Calculated properties

Ba₃Cu₆SiGe₂ (C2/m, No. 12), +0.75% biaxial strain in the (001) plane; SevenNet-0 (machine-learned potential); energy relative to the unstrained cell 0.933 meV/atom; mean in-plane stress, positive in tension 0.886 GPa